DFT results

We ran DFT-HSE06 on Zn on Al's site next to Zn on Al's site in wurtzite AlN (P63mc) (charge +1, spin 3/2, about Cs symmetry, nucleus: Al with 4 N at 1.88 to 1.89 Å, 3.73 Å from the atom with the most spin, mean of 2 alike) and found that its aluminum-27 nuclear quadrupole coupling eQV_zz/h is -2.28 MHz, its quadrupole asymmetry parameter is 0.24, its spin-up minus spin-down electron count in the atom's Voronoi cell is 0.001 electrons, its site-projected net spin of s character (PAW sphere) is -0.002 electrons, its p-projected spin magnetization within the atom's PAW sphere is 0.001 electrons and its d contribution to the site's PAW-sphere spin magnetisation is 0.004 electrons.